Simulation summary

Calculations on GaAl7P8 [Pm, No. 6] with HSE06 yield a calculated minimum direct band gap of 2.598 eV. With HSE03, we obtain for rock-salt potassium hydride a calculated minimum direct band gap of 4.256 eV. Calculations on hexagonal close-packed iridium (biaxially strained by -2% in the (0001) plane) with GFN1-xTB (tight binding) yield a strain energy per atom of 11.90 meV atom⁻¹ and a ⟨σ_∥⟩ (tension positive) of -6.281 GPa. Calculations on SnGe2 [P-3m1, No. 164] with PBEsol yield a volume of 27 A^3/atom. Calculations on NbPtSe4 [P2/m, No. 10] (at 1 GPa) with optB88-vdW yield a N(E) within ~0.2 eV of E_F of 0.619 states/eV per atom. With PBE+D3(BJ), we obtain for Ga5AlAs6 [P3m1, No. 156] (ε_[1-100] = +0.8%, uniaxial) a calculated minimum direct band gap of 0.205 eV. With r2SCAN+rVV10, we obtain for WMoTeSe3 [P1, No. 1] (ε_[001] = +1%, uniaxial) a volume of 22 A^3/atom. With revTPSS, we obtain for tungsten a bulk modulus K of 328 GPa. In experiments on it, the bulk modulus is 311 GPa (bcc, single crystal, 300 K, adiabatic). With PBE, we obtain for HfTiC2 [P4/mmm] a volume of 11 A^3/atom. Calculations on mercurous chloride [I4_1/amd, No. 141] with PBE (remark: doubtful: it relaxed to a cell whose proportions differ from the given one's by over 8%) yield a lowest Γ-point phonon frequency excluding acoustic modes (imaginary reported as negative) of -229.2 1/cm. Calculations on rock-salt lanthanum monosulfide (biaxially strained by +2% in the (001) plane) with r2SCAN yield a N(E) within ~0.2 eV of E_F of 0.580 states/eV per atom, a mean carrier speed at the Fermi energy of 6.926 10⁵ m/s, a strain energy per atom of 12.99 meV atom⁻¹ and a ⟨σ_∥⟩ (tension positive) of 3.904 GPa. With PBEsol, we obtain for MnPt2CoB2 [Cm] (+1.2% biaxial strain in the (001) plane) a N(E) within ~0.2 eV of E_F of 0.742 states/eV per atom, a spin polarization ratio near the Fermi energy of -28.62 %, a largest on-site spin moment of 2.925 Bohr magnetons, a strain energy per atom of 1.961 meV atom⁻¹ and a ⟨σ_∥⟩ (tension positive) of 2.663 GPa.